- Cl-terminated Si(100)-(2×1) (one Cl per dimer atom), surface Si atom (bonded to 3 Si, and to O of the adsorbate; 3.1 Å below the adsorbate-free surface's top heavy atom; one of 4 alike) beside reacted RuO4 (split into Ru (on Si) and 4 × O (on Si)), coverage 0.85 per nm²: r²SCAN on r²SCAN+rVV10 geometries (remark: other products may be lower) ground-state partial charge on Si from Bader analysis 0.56 e, Bader charge of Si with the core hole (hole charge included) -0.43 e, highest minus lowest initial-state Si 2p3/2 core-level shift (CLS) among like atoms 0.11 eV
- beta-Si₃N₄, Oᵢ-Oᵢ pair, charge 0, on the N site with 3 Si at 1.73 to 1.74 Å: r²SCAN Bader charge of one Si atom 3.6 Å from the defect center 3.07 e, Bader charge of one Si atom 4.0 Å from the defect center 3.05 e, Bader charge of one N atom 4.5 Å from the defect center -2.30 e
- dehydrated amorphous SiO₂ with strained, exposed Si sites and 1.4 free OH/nm², surface Si atom (bonded to 4 O, and to O of the adsorbate; 1.5 Å below the adsorbate-free surface's top heavy atom) beside intact adsorbed iPrOH, coverage 0.69 per nm²: r²SCAN on r²SCAN+rVV10 geometries (remark: one small patch, and a learned potential made the glass; the surface is metastable, as it has a lower form; at best metastable, as a reacted form is lower) ground-state partial charge on Si from Bader analysis 3.23 e, Bader charge of Si with the core hole (hole charge included) 3.37 e